When the gas-phase dissociation SiF2(NHMe)⁺ → SiF2 + NHMe⁺ (rearranged) is calculated with ωB97M-V//ωB97X-D3(BJ) (remark: not checked against measurements), the 0 K dissociation energy is 0.86 eV.

We ran ωB97M-V//ωB97X-D3(BJ) on the gas-phase dissociation Ni(EtCp)F⁻ → NiF + EtCp⁻ (remark: not checked against measurements; the double hybrid and the other functionals disagree) and found that its 0 K dissociation energy is 3.04 eV.

We ran ωB97M-V//ωB97X-D3(BJ) on gas-phase elimination of an atomic bromine anion from TiCl2Br2⁻ to leave TiCl2Br (remark: not checked against measurements; unsure, as CCSD(T) disagrees) and found that its 0 K dissociation energy is 2.82 eV.

When the gas-phase dissociation Al(NMe2)3⁻ → Al(NMe2)2⁻ + NMe2 is calculated with ωB97M-V//ωB97X-D3(BJ) (remark: not checked against measurements; the ion is at best metastable), the 0 K dissociation energy is 2.45 eV.